Calculated properties

wurtzite Al0.75Sc0.25N doped with 8.33% Ga on the cation sites, (0001) thin film under +3% biaxial strain, one quasirandom Al32Sc12Ga4N48 supercell
functional: r2SCAN+rVV10
remark: this method missed its lab check
thickness-mode electromechanical coupling coefficient kt²: 28.7 %

wurtzite Al0.67Sc0.33N with Hf on 12.5% of the cation sites and compensating vacancies on 4.17% of the cation sites, stress-free, one quasi-random Al24Sc16Hf6N48 cell
functional: r2SCAN+rVV10
remark: this method missed its lab check; functionals disagree widely
thickness-mode electromechanical coupling coefficient kt²: 29.0 %

wurtzite ZnO co-doped with Na (8.33% of cation sites) and In (8.33% of cation sites), σ = 0, single SQS configuration, Zn40Na4In4O48
functional: LDA
remark: not checked against measurements; the gap is narrow, which makes responses unsure
thickness-mode electromechanical coupling coefficient kt²: 9.6 %

wurtzite AlN co-doped with Zn (8.33% of cation sites) and Hf (8.33% of cation sites), (0001) thin film under -1% biaxial strain, one quasirandom Al40Zn4Hf4N48 supercell
functional: r2SCAN+rVV10
remark: this method missed its lab check
thickness-mode electromechanical coupling coefficient kt²: 6.7 %

wurtzite Al0.67Sc0.33N doped with 8.33% B on the cation sites, (0001) thin film under +1% biaxial strain, one quasirandom Al28Sc16B4N48 supercell
functional: PBEsol
remark: the same calculation in r2SCAN+rVV10 missed its lab check
thickness-mode electromechanical coupling coefficient kt²: 23.8 %